- a free-standing (011) film of 8 cation layers cut from polar orthorhombic (Pca21) ZrO2, polar axis c, with 1 × (F⁻ added on the positive face and H⁺ added on the negative face) per 38 Å² cell: PBEsol on r²SCAN+rVV10 geometries (remark: not checked against measurements; rough, as the bare film leaves this phase) formation energy per pair of surface charges from the clean film and HF (negative when energetically favoured) -1.225 eV
- freestanding (001)-oriented Hf0.5Zr0.5O2 thin film 8 cation layers thick, cut from the ferroelectric orthorhombic Pca2_1 phase, P ∥ c, alternating Hf/Zr planes, 2 H2O(ads) per face and 1 H⁺ moved (P+ face → P− face) per 26 Å²: HSE06 on r²SCAN+rVV10 geometries (remark: not checked against measurements; rough, as the bare film leaves this phase) energy change per cell on H2O uptake, relative to the bare film (negative if favourable) -5.165 eV
- freestanding (011)-oriented HfO2 thin film 8 cation layers thick, cut from the ferroelectric orthorhombic Pca2_1 phase, polarization along c, fluorine substituted for oxygen 2:1 on both surfaces, 3 O replaced per surface per 37 Å² cell: r²SCAN+rVV10 (remark: not checked against measurements; includes the effect of the field from its faces' net charge; rough, as the bare film leaves this phase) ΔE_rxn per O exchanged for 2 F (clean-slab reference, HF consumed, H2O formed, negative if favored) -1.869 eV